DFT results

PBEsol run on Sr2OPo [P4/nmm] finished: electron effective mass = 0.31 electron masses
HSE06 run on Cs2Cd2SSe2 [No. 12], (100) plane strained biaxially by +1% finished: longest distance from S to its first shell of neighbours = 2.490 Å, strain normal to the (100) plane = -0.791 %
B3LYP run on TlTeH [No. 2], (100) plane strained biaxially by -0.8% (remark: doubtful) finished: calculated band gap = 0.57 eV
PBEsol run on Zn3CdO2S2 [No. 5], +3% (001) biaxial strain, out-of-plane dimension fixed finished: energy relative to the unstrained cell = 18.05 meV/atom, mean in-plane stress, positive in tension = 5.634 GPa
PBEsol run on ScMo5 [No. 123] finished: resistivity times mean free path, ρλ (in the basal plane) = 7.045 10⁻¹⁶ Ω m², resistivity times mean free path, ρλ (along c) = 18.59 10⁻¹⁶ Ω m², Poisson's ratio (Hill average) = 0.300, longitudinal speed of sound in a polycrystal = 5.984 km/s, transverse speed of sound in a polycrystal = 3.196 km/s, elastic Debye temperature = 421.6 K
r2SCAN run on CdInGaSe2Te2 [No. 5], uniaxial strain ∥ [001]: -2.4% (remark: without LO-TO splitting) finished: highest zone-center phonon = 236 cm⁻¹
PBEsol run on RbHgBiCl6 [No. 149] finished: formation energy = -1.16 eV per atom
r2SCAN run on PdPb2 [No. 140] finished: density = 12.20 g/cm³, mean distance to the nearest neighbour = 2.972 Å, lattice constant a = 6.936 Å, lattice constant c = 5.896 Å, mean distance from the Pb site to its 15 nearest neighbours = 3.434 Å; vs experiment: a = 6.849, c = 5.833 Å (CuAl2 type, X-ray diffraction)